Computed values

| Crystal | Space group | Functional | Spin moment at the Fe site [μB] |
|---|---|---|---|
| CaFeSi2O6 | C2/c | optB88-vdW | 3.40 |